First-principles data

At the LAK on r2SCAN geometries level, an O atom (bonded to 3 In and 1 Zn; 3.07 Å from the defect) at interstitial H (charge -1; as H on metal; nearest metals In at 1.9 Å, In at 2.0 Å, In at 2.8 Å, Zn at 3.0 Å and In at 3.2 Å) in a-In-Zn-O (cation ratio In:Zn = 5:1) (remark: such values missed their lab check; a learned potential made the glass; usually not the lowest form at this charge; includes a lasting rearrangement of the glass) shows a ¹⁷O NMR quadrupolar coupling parameter C_Q of 3.59 MHz.

According to r2SCAN with semicore states, an O atom (bonded to 2 Ga and 1 Zn at 1.84 to 1.98 Å) in amorphous Ga-Zn oxide (Ga:Zn = 1:1) (defect-free, quenched sample 8) (remark: such values missed their lab check; a learned potential made the glass) has a ¹⁷O NMR quadrupolar coupling parameter C_Q of 5.76 MHz.

According to HSE06 on r2SCAN geometries, an O atom (bonded to 2 In and 1 Ga; 3.94 Å from the defect) at interstitial H (charge -1; as H on metal; nearest metals In at 1.9 Å, In at 1.9 Å, In at 2.8 Å, Ga at 3.0 Å and Ga at 3.1 Å) in a-In–Ga–Zn–O with cation ratio In:Ga:Zn = 2:3:1 (remark: such values missed their lab check; a learned potential made the glass; usually not the lowest form at this charge; includes a lasting rearrangement of the glass) has a ¹⁷O NMR quadrupolar coupling parameter C_Q of 3.95 MHz.

At the HSE06 on r2SCAN geometries level, an O atom (bonded to 1 In and 2 Ga; 2.92 Å from the defect) at interstitial H (charge -1; as H on metal; nearest metals In at 1.8 Å, Ga at 2.5 Å, Ga at 2.8 Å, Ga at 2.9 Å and Ga at 3.0 Å) in a-In-Ga-O (cation ratio In:Ga = 2:1) (remark: such values missed their lab check; a learned potential made the glass; usually not the lowest form at this charge; includes a lasting rearrangement of the glass) shows a ¹⁷O NMR quadrupolar coupling parameter C_Q of 4.80 MHz.